{"formula": "I6K2O18Pt", "sg": "R-3", "case": "n-type conduction", "xc": "HSE06 + spin-orbit coupling", "remark": "The electrons are so heavy that they may hop rather than move in bands, which the calculation assumes", "highest power factor over relaxation time (300 K) [×10¹⁰ W/(m K² s)]": 4.8, "highest power factor over relaxation time (600 K) [×10¹⁰ W/(m K² s)]": 6.6, "highest power factor over relaxation time (900 K) [×10¹⁰ W/(m K² s)]": 8.1}